Computed values

| formula | space group | functional | surface energy γ [J/m^2] |
|---|---|---|---|
| LaGd7Ga8O24(20-1) surface | Cm | r²SCAN | 1.49 |